Task: estimate the PBEsol on HSE06 geometries result for the Li–Mg complex (Li_Al–Mg_Al) in w-AlN (charge 0, spin 3/2, about Cs symmetry, nucleus: Al with 4 N at 1.87 to 1.89 Å, 5.0 Å from the atom with the most spin, mean of 2 alike) (remark: the isotropic part lacks core polarization).
Answer: a_iso(²⁷Al) -7.18 MHz and b(²⁷Al) = (A_∥ − A_iso)/2 0.35 MHz

Q: What does DD-PBE0 on HSE06 geometries give for the C–C complex (C_O–C_O) in α-Al2O3 (charge 0, spin 1, about C1 symmetry, nucleus: Al with 5 O at 1.86 to 2.02 Å and 1 C at 2.05 Å, 2.95 Å from the atom with the most spin) (remark: the isotropic part lacks core polarization)?
A: The a_iso(²⁷Al) is 93.6 MHz and the b(²⁷Al) = (A_∥ − A_iso)/2 is 6.48 MHz.